Computed values

An inhibitor layer of imidazole (bound by imidazole → C3H3N2* + ½ H2) on clean Ru(0001) (1.57 nm² surface unit cell) was studied in rev-vdW-DF2//r²SCAN+rVV10 (remark: r2SCAN+rVV10 missed its lab check on layers' densities and losses; this form may be reached only by further steps), where its reaction energy per additional molecule on increasing the coverage from 0 to 0.6 nm⁻² equals -1.44 eV.

An inhibitor layer of CF3C2H4SH (bound by CF3C2H4SH → C3H4SF3* + ½ H2) on bare TiN(100) (1.78 nm² cell) was studied in rev-vdW-DF2//r²SCAN+rVV10 (remark: r2SCAN+rVV10 missed its lab check on layers' densities and losses), where its reaction energy per additional molecule on increasing the coverage from 0 to 0.6 nm⁻² equals -1.35 eV.

An inhibitor layer of hexanethiol (bound by HexSH → C6H13S* + ½ H2) on bare Mo(110) (1.54 nm² cell) was studied in r²SCAN+rVV10 (remark: this method missed its lab check on layers' densities and losses), where its reaction energy per additional molecule on increasing the coverage from 0 to 0.7 nm⁻² equals -3.25 eV.

Within RPBE//r²SCAN+rVV10, an inhibitor layer of ethanol (bound by EtOH → C2H5O* + ½ H2) on bare c-TaN(100) (distorted) (1.54 nm² surface unit cell) (remark: r2SCAN+rVV10 missed its lab check on layers' densities and losses; its electronic state is in doubt) is found to have a reaction energy per additional molecule on increasing the coverage from 0 to 0.6 nm⁻² of -1.01 eV.